Simulation summary

transition-state theory on optB88-vdW//r2SCAN+rVV10 run on bare W(110), reaction [S]* + Mo(MeCp)(CO)2(NO) → [S]Mo(MeCp)(CO)(NO)* + CO (Mo(MeCp)(CO)2(NO) = dicarbonyl(methylcyclopentadienyl)(nitrosyl)molybdenum) at a full inhibitor layer of butanethiol (bound by BuSH → C4H9* + S* + ½ H2; 2.7 per nm²), 1.48 nm² cell, gas at 10 Pa (remark: not checked against measurements; with estimated vibrations) finished: log10 of the rate constant from the adsorbed state in s⁻¹ at 250 °C = -4.5
PBE0-D3(BJ)/SMD//B3LYP-D4 run on reaction Si(OH)3-OHf(OH)3 + H3PO4 (aqueous Si–O cleavage, Hf silicate cluster model), 3 extra explicit H2O, [etchant] = 1 M, associative pathway (remark: this method missed its lab check; the metal has fewer neighbors than in many solids, so may react far more easily than its film; the metal may hold too few waters; forms with a further bridge, which can be much lower, were left out) finished: free energy of activation ΔG_act (25 °C, max. rise from reactants or any prior minimum) = 69.5 kJ/mol, log10 of the per-bond transition state theory rate in s⁻¹ at 25 °C in 1 M etchant = 0.6
HSE06 run on N on O's site in amorphous In-Ga-Zn oxide (In:Ga:Zn = 1:1:2), at an O site originally bonded to Ga at 1.83 Å, Zn at 1.95 Å, Zn at 1.97 Å, Zn at 2.05 Å, Fermi level at the conduction band minimum, against ½N2 and ½O2 (remark: a learned potential made the glass; not checked against measurements, and a related check on crystals missed; one site in one model) finished: E_f (q = +1) = 6.54 eV, E_f (q = -1) = 3.72 eV
r²SCAN run on amorphous InGaZnO4, O atom (bonded to 2 In and 1 Ga; 2.90 Å from the defect) at an O vacancy holding one H (charge +1; as H on metal; the missing O was bonded to 1 In, 2 Ga and 1 Zn; nearest metals Ga at 1.8 Å, Zn at 2.1 Å, In at 2.3 Å, Ga at 2.3 Å and Ga at 3.4 Å) (remark: such values missed their lab check; a learned potential made the glass) finished: nuclear quadrupole coupling constant C_Q of ¹⁷O = 4.58 MHz, asymmetry parameter η of the electric field gradient tensor = 0.86
rev-vdW-DF2 run on NH* adlayer on hexagonal MoSi2(10-11) (Si termination), slab area 1.07 × 10⁻¹⁴ cm² per cell (remark: not checked against measurements) finished: ΔEf per adsorbate at 0.9 nm^-2 vs. NH3(g) and H2(g), mean = -0.66 eV, ΔEf per adsorbate at 5.6 nm^-2 vs. NH3(g) and H2(g), mean = -0.68 eV, ΔEf per adsorbate at 7.5 nm^-2 vs. NH3(g) and H2(g), mean = -0.66 eV, ΔEf per adsorbate at 9.4 nm^-2 vs. NH3(g) and H2(g), mean = -0.63 eV, ΔEf per adsorbate at 11.2 nm^-2 vs. NH3(g) and H2(g), mean = -0.56 eV
r2SCAN+rVV10//rev-vdW-DF2 run on ZrSi2 (Cmcm, no. 63), (010) surface, outer planes as cut: Si/Zr/Si2/Zr at depths of 0.0/0.8/2.9/5.0 Å, axes: 3.7 × 14.8 × 3.7 Å (remark: not checked against measurements) finished: vacuum work function = 4.29 eV [experimental value: ZrSi2 (Cmcm): work function = 3.95 eV]
r²SCAN run on W at the coincidence interface of Rh(111) with Ti-terminated TiN(111), one solute atom per 1.00 nm², matched at 16:13 surface cells, rotated by 13.9°, TiN strained by -0.4% and -0.4% (remark: not checked against measurements; an idealized interface, with no sites tried inside the TiN; the conductor would break within itself first) finished: free-surface segregation energy in rhodium, solute on the Rh fracture surface, referenced to a bulk substitutional site (negative if bound) = -0.32 eV
rev-vdW-DF2//r2SCAN+rVV10 run on amorphous Si3N4 with surface densities of 4.3 NH2 and 4.3 NH per nm², reaction N-H* + MoO2Cl2 → N-MoO2Cl* + HCl at a full inhibitor layer of 1,2,4-triazole (bound by triazole + NH2* → C2H2N3* + NH3; 3.4 per nm²), less one molecule per cell,, 1.16 nm² of surface per supercell (remark: not checked against measurements; its edge-sharing tetrahedra may be unusually reactive; one patch of a glass that a learned potential made; the slab has a lower form) finished: saddle-point energy relative to the isolated reactants = 0.40 eV, reaction barrier from the adsorbed state = 1.65 eV, reaction energy from the separated reactants to the adsorbed products = 0.27 eV, reaction energy from the separated reactants to the separated products = 0.51 eV
harmonic transition-state theory on r2SCAN+rVV10//rev-vdW-DF2 run on H loss from cyclo[C(CHC)CH(O)CCHCHCH]* to the surface, giving cyclo[C(CHC)CCHCHCCH(O)]* + H*, on Ru(10-15) (remark: the same calculation in rev-vdW-DF2 missed its lab check on barriers) finished: log10 of the forward rate constant in s⁻¹ at 200 °C = 6.5, log10 of the forward rate constant in s⁻¹ at 300 °C = 7.7, log10 of the forward rate constant in s⁻¹ at 400 °C = 8.5, log10 of the site-normalized backward rate constant in s⁻¹ at unit coverages, 300 °C = 7.1
ωB97M-V//ωB97X-D3(BJ) run on gas-phase dissociative ionization e⁻ + ZnMe(OEt) → ZnMe + OEt⁺ (rearranged) + 2 e⁻ (remark: not checked against measurements) finished: thermodynamic threshold (T = 0 K) = 9.95 eV
optB88-vdW//rev-vdW-DF2 run on AlH3(N(CH3)3) adsorbed on Al-terminated θ-CuAl2(001) precovered with 2.2 acac per nm², 1.83 nm² cell, acac: acetylacetonate (remark: the same calculation in rev-vdW-DF2 missed its lab check on clean surfaces; the surface itself rearranges; the layer rearranges into a higher form than its reference, and a lower one may exist; the layer has a lower arrangement that the search missed) finished: binding energy to the surface (negative if bound) = -1.55 eV
scalar-relativistic Hartree-Fock run on isolated neutral Si–Cd atom pair, lowest-energy state found, with respect to the isolated atoms (remark: not checked against measurements) finished: energy relative to the separated atoms at R = 0.2 Å = 11884.8 eV, energy relative to the separated atoms at R = 0.25 Å = 7310.8 eV, energy relative to the separated atoms at R = 0.3 Å = 4852.7 eV, energy relative to the separated atoms at R = 0.35 Å = 3382.4 eV, energy relative to the separated atoms at R = 0.4 Å = 2383.3 eV, energy relative to the separated atoms at R = 0.45 Å = 1709.1 eV
transition-state theory on r2SCAN+rVV10 run on a-Nb2O5, one Ne atom, at one supercell's bottleneck, ringed by 5 Nb and 5 O atoms and centred 2.13 Å from the nearest atom of the empty host, with a closest Ne–O contact of 2.33 Å (remark: not checked against measurements; a learned potential made the glass; uncertain by an order of magnitude or more; a real film may be far more permeable) finished: log₁₀[P/(mol m⁻¹ s⁻¹ Pa⁻¹)] (that cell, dilute gas, 25 °C) = -25.1, log₁₀[P/(mol m⁻¹ s⁻¹ Pa⁻¹)] (that cell, dilute gas, 200 °C) = -21.0, log₁₀[P/(mol m⁻¹ s⁻¹ Pa⁻¹)] (that cell, dilute gas, 400 °C) = -18.9
r²SCAN run on N vacancy in a sandwich of amorphous HfO2 between TiN(001) electrodes, 4.2 Å into the electrode, measured from interface 1, bonded to 6×Ti, 8.6×10¹³/cm² (remark: one site in one model; not checked against measurements) finished: defect formation energy at the electrode Fermi level, referenced to N2 molecules = 2.94 eV
rev-vdW-DF2 with HSE06 band edges run on rutile TiO2, Ti-site Mg, Δμi = 0 for all elements, relative to the elemental phases (remark: not checked against measurements) finished: E_form (EF at midgap) = 2.91 eV, lowest-formation-energy charge state at midgap = -2 e
r²SCAN run on V at an Ta site in a-Ta36Si14N50, averaged over the different sites (remark: not checked against measurements; a learned potential made the glass; only 1 site gave a value) finished: substitution energy with bulk V and bulk Ta as reference states = -0.57 eV
one-shot HSE06 on r2SCAN+rVV10 orbitals and geometries run on slab model of the antipolar orthorhombic Pbca Hf0.5Zr0.5O2 (211) surface (free-standing, 5 cation layers), indexed with a = 10.0 Å, b = 5.2 Å, c = 5.1 Å, alternating Hf/Zr layers, coverage of 4 H2O per 90 Å² surface cell on each side (remark: not checked against measurements) finished: E_form from bulk monoclinic P21/c and free molecular H2O at 0 K = 156.7 meV per cation, relative energy of the parent bulk polymorph, referenced to bulk monoclinic P21/c = 54.8 meV per cation
ωB97M-V/C-PCM//B3LYP-D4 run on Si-Si bond cleavage in Si(SiH3)F2-SiH3 (a cluster model of silicon) by HF in aqueous solution, 4 extra explicit H2O, [etchant] = 1 M, associative pathway (remark: this method missed its lab check; the change with temperature is unreliable) finished: log10 of the per-bond transition state theory rate in s⁻¹ at 80 °C in 1 M etchant = 0.6
ωB97X-V run on product-side complex on the gas-phase ligand-exchange pathway from WOF4 + AlH3 to WH(O)F3 + AlH2F, 2S+1 = 1 finished: length of the additional F-Al bond between the two reactants = 1.88 Å, F-Al MBO (additional reactant–reactant bond) = 0.49, net charge of the first reactant fragment from Hirshfeld population analysis = -0.08 e
harmonic transition-state theory on r2SCAN+rVV10//rev-vdW-DF2 run on *BCl2 → *BCl + *Cl over Mo(321) (remark: the same calculation in rev-vdW-DF2 missed its lab check on barriers; no saddle, as the path falls straight to the products; a reactant or product has no intact minimum) finished: log10 of the site-normalized backward rate constant in s⁻¹ at unit coverages, 300 °C = -5.5
scalar-relativistic r2SCAN run on isolated neutral Mn–Co atom pair, different orbitals for different spins, lowest state found finished: ⟨S²⟩ at 1.2 Å = 2.01, ⟨S²⟩ at 1.3 Å = 2.02, ⟨S²⟩ at 1.4 Å = 6.07, ⟨S²⟩ at 1.5 Å = 6.11, ⟨S²⟩ at 1.6 Å = 6.18, ⟨S²⟩ at 1.8 Å = 12.12
r2SCAN + T-matrix and Boltzmann transport run on 4H-SiC (P6_3mc, no. 186), C-site Al, 4H, C(h) site, charge state +1, 2 unpaired electrons, free-carrier scattering neglected, defect concentration 1×10²⁰ cm⁻³, directionally averaged (remark: this method missed its lab check on dopants that give free carriers; the defect's scattering is probably a little low; leaves out scattering by the defect's spin or reorientation) finished: κ_lat(200 K) = 261 W/(m·K), κ_lat(400 K) = 118 W/(m·K), κ_lat(600 K) = 81.6 W/(m·K)
LDA run on polar orthorhombic (Pca21) HfO2 with Sr on 3.12% of the cation sites and compensating vacancies on 1.56% of the O sites, biaxially strained (+3%) (001) film, single Hf31SrO63 SQS, coherent polarization reversal by exchange of the polar and nonpolar spacer layers (remark: not checked against measurements) finished: energy difference between the reversed and initial states at fixed dopant positions = 11.5 meV per formula unit, Ps = ΔP/2 along the c axis = 42.4 μC/cm²
r2SCAN on HSE06 geometries run on GaAs, missing Ga atom, charge -1, spin 1, about C3v symmetry, nucleus: As with 3 Ga at 2.44 to 2.46 Å, with the most spin, mean of 3 alike (remark: probably depends on the cell's size; the isotropic part lacks core polarization; in a test radical the isotropic part was over 25% off the all-electron value) finished: isotropic hyperfine coupling to arsenic-75 = 182 MHz, axial hyperfine interaction parameter b for ⁷⁵As (where A∥ = a + 2b) = 52.4 MHz